Simulation summary

- Ba5CaMg4(101) (P4/mmm), 4.2 Å film: BEEF-vdW (remark: doubtful: it includes the strain energy of another functional's geometry) γ_surf 0.51 J m-2
- Sc2GaAl3N6 (P3m1), neutral N vacancy (site 6 of 6), 48-atom cell, from the pure elements: r2SCAN ΔE_f 4.43 eV
- Sr2Au3Al4Sb (P-4m2), neutral interstitial H atom (H_i), 30-atom cell, from the pure elements: HSE06 (remark: doubtful: it includes the strain energy of another functional's geometry) ΔE_f 0.15 eV
- RhCoZnSn (F-43m): HSE06 (remark: doubtful) arithmetic mean of the Voigt and Reuss shear moduli 48.99 GPa, E_VRH 131.7 GPa, stiffness matrix element C11 176.8 GPa, stiffness matrix element C12 123.4 GPa, stiffness matrix element C44 73.51 GPa, Poisson's ratio ν_H in the Hill approximation 0.344
- La8PtGe5 (I-4): optB88-vdW calculated occupied-unoccupied gap 0.000 eV
- Hf3ZrS8 (C2/m): optB88-vdW calculated max. energy gap near E_F 1.013 eV, calculated occupied-unoccupied gap 1.013 eV
- PtAgBi6(11-20) (R-3), 3.5 Å film: MGGAC mean density of states in a window of roughly ±0.2 eV centred on E_F 0.449 states/eV per atom
- FePt3Au2 (C2/m): SevenNet-l3i5 (machine-learned potential) formation enthalpy 0.03 eV atom⁻¹
- Nb2RhAl3(10-10) (P63/mmc), 4.5 Å film: PBEsol+DMFT calculated bandgap 0.00 eV
- RuPt2Al4 (R-3m): PET-MAD-S 1.6 (machine-learned potential) stiffness matrix element C44 74.40 GPa, Poisson's ratio ν_H in the Hill approximation 0.279, polycrystalline P-wave velocity 5.278 km/s, isotropic aggregate V_S 2.923 km/s, Debye temperature from elastic constants 392.2 K
- Li10C19PO20 (Cm): HSE06 lattice parameter a 13.36 Å, b 9.514 Å, unit-cell parameter c 9.218 Å
- indium sulfide (In2S3) (Cm), two-dimensional crystal, 3 layers: rVV10 energy of cleavage 0.37 J m-2
- Ba2MgAu6Al(11-20) (R-3m), 10.3 Å film: HSE06 work function 3.87 eV
- WMoS4, Sc substituting for Mo (Sc_Mo) in a sheet, 1 in 6: r2SCAN work function 5.92 eV
- LaH2I (P-3m1): r²SCAN+D3(BJ)+SOC electron band mass 1.01 mₑ
- CsLi3TaNb3S12 (R-3): PBEsol (remark: doubtful: the cell and its end members may not have kept one structure) formation energy referenced to the Im-3 phases of CsLi3Ta4S12 and CsLi3Nb4S12 0.028 meV/atom